Calculated properties

1. Zr5GeSb3 (P63/mcm), species: Ni, start: crystal: DFT-r2SCAN −ΔE_rxn with solid Ni 0.47 eV per Ni atom, first-step mass gain due to Ni uptake 17.9 %